DFT results

Q: What does r2SCAN ΔSCF on r2SCAN+rVV10 geometries give for a surface Mo atom (bonded to O and 10 Mo, and to O and C of the adsorbate; 1.1 Å below the adsorbate-free surface's top heavy atom) beside intact adsorbed Mo(CO)6 on 0.5 ML O(3-fold hollow)/Mo(110)-(2×1) (coverage 0.89 per nm²) (remark: its lab check passed, but had no case like this; at best metastable, as a reacted form is lower)?
A: The molybdenum 3d5/2 electron binding energy below the Fermi level after calibration against a single experimental peak is 228.29 eV, the Mo 3d5/2 binding energy shift relative to the substrate peak is 0.39 eV, the initial-state term of ΔEB(Mo 3d5/2) relative to the substrate line is 0.52 eV and the final-state term of ΔEB(Mo 3d5/2) relative to the substrate peak is -0.13 eV.